Calculated properties

cubic Sc2O3 (Ia-3, #206), In hopping between interstitial positions, path: the lowest for long-range travel, charge +3 by DFT-PBEsol (remark: a rival form or path lies close; not checked against measurements) => lowest principal value of the elastic dipole difference, saddle point minus orientation-averaged ground state (positive = expansive) 5.6 eV, second-largest eigenvalue of the migration dipole tensor P_sad − ⟨Pgs⟩, ground state averaged over its orientations, positive sign for dilation 8.7 eV, highest principal value of the activation elastic dipole tensor (saddle point minus orientation-averaged ground state, positive for expansion) 11.2 eV
wurtzite BeO (P63mc), Na migration by the interstitial mechanism, path: the lowest for long-range travel within one plane, charge +1 by DFT-HSE06 (remark: not checked against measurements) => lowest principal value of the elastic dipole difference, saddle point minus orientation-averaged ground state (positive = expansive) -3.5 eV, second-largest eigenvalue of the migration dipole tensor P_sad − ⟨Pgs⟩, ground state averaged over its orientations, positive sign for dilation -3.5 eV, highest principal value of the activation elastic dipole tensor (saddle point minus orientation-averaged ground state, positive for expansion) 7.7 eV